DFT results

Fe on S's site in free-standing monolayer 2H-WS2
functional: HSE06 hybrid DFT
remark: a hybrid suits the metal reservoir poorly; a lower bound, as the guest's own compounds aren't counted; not checked against measurements
defect formation energy in the neutral charge state, W-rich limit, bulk bcc Fe as the Fe reservoir: 2.42 eV
defect formation energy in the neutral charge state, S-rich limit, bulk bcc Fe as the Fe reservoir: 3.79 eV

Cr on W's site in free-standing monolayer 2H-WSe2
functional: HSE06 hybrid DFT
remark: a hybrid suits the metal reservoir poorly; a lower bound, as the guest's own compounds aren't counted; not checked against measurements
defect formation energy in the neutral charge state, W-rich limit, bulk bcc Cr as the Cr reservoir: 1.17 eV
defect formation energy in the neutral charge state, Se-rich limit, bulk bcc Cr as the Cr reservoir: -0.77 eV

2H-MoSe2 (monolayer, free-standing), defect: NO_Se
functional: r²SCAN+rVV10
remark: the same atoms are lower as another defect; a lower bound, as the guest's own compounds aren't counted; not checked against measurements
formation energy in the neutral charge state in the Mo-rich limit, with N and O referenced to gas-phase N2 and O2, respectively: -0.04 eV
formation energy in the neutral charge state in the Se-rich limit, with N and O referenced to gas-phase N2 and O2, respectively: 0.99 eV

an adatom of In on free-standing monolayer 1T-HfS2
functional: r²SCAN+rVV10
remark: depends on the cell's size; not checked against measurements
energy of formation when neutral, from solid indium: 0.38 eV

Nb on Mo's site in free-standing monolayer 2H-MoS2
functional: HSE06 hybrid DFT
remark: not checked against measurements
neutral-defect formation energy versus bcc Nb and bcc Mo: -0.33 eV

Ge on In's site beside a vacancy of Se in free-standing monolayer InSe
functional: rev-vdW-DF2
remark: a lower bound, as the guest's own compounds aren't counted; not checked against measurements
neutral defect formation energy (In-rich, Ge from diamond-structure Ge): 1.94 eV
neutral defect formation energy (Se-rich, Ge from diamond-structure Ge): 1.94 eV

free-standing 1T-PtS2 monolayer with Ni at the Pt site
functional: HSE06 hybrid DFT
remark: a hybrid suits the metal reservoir poorly; not checked against measurements
formation energy when neutral (from fcc Ni and fcc Pt): 0.90 eV

an adatom of F on free-standing monolayer 1T-PtSe2
functional: r²SCAN+rVV10
remark: not checked against measurements
formation energy for charge state q = 0, with F2 gas as the source: -1.22 eV